DFT results

When BaCdSbH (P-3m1) is calculated with HSE06, the calculated electronic band gap is 1.30 eV.
When B₂Mn₃U (P6/mmm) is calculated with r²SCAN, the volume is 11.8 Å3/atom.
When As₂BK₃ (C2/c) is calculated with DD-r2SCANH with spin-orbit coupling, the calculated electronic band gap is 2.76 eV.
When MgSiSr (P6₃/mmc) is calculated with LDA, the volume is 24.5 Å3/atom.
We ran r²SCAN on fcc HMo and found that its net magnetic moment μ is 0.00 μB per atom.
When BaCr₂O₈RbTl (R3m) is calculated with r²SCAN, the optical dielectric constant calculated with r2SCAN is 3.71.
When C₄RhSc₃ (Immm) is calculated with r2SCAN+rVV10, the frequency of the lowest-lying optic mode at the zone centre is 187 1/cm and the highest Γ-point phonon frequency without LO–TO splitting is 1114 1/cm.
We ran DD-RSH-CAM with spin-orbit coupling on KAuTe (Pmma) and found that its calculated Eg^dir − Eg (DD-RSH-CAM) is 0.04 eV.
When Cl₅RbZr (C2/m) (compare: mixture) is calculated with PBEsol, the GGA-PBEsol atomic volume is 28.62 Å3/atom and the PBEsol formation energy is -1.928 eV atom⁻¹.
We ran HSE06+D3 on BrCdHS (P6₃mc) and found that its E_form is -0.61 eV atom⁻¹.
When AlAs₂AuLi₂ (Ibam) is calculated with r2SCAN+rVV10, the net magnetic moment μ is 0.00 μB per atom.
We ran r²SCAN on B₅BaGa₄ (P4/mmm) and found that its hyperbolic bandwidth is 0.05 eV, its chroma is 5, its CIELAB lightness is 92, its colour coordinate a* is 0.00, its CIELAB yellow-blue coordinate b* is 5 and its smallest principal plasma frequency ħω_p is 0.93 eV.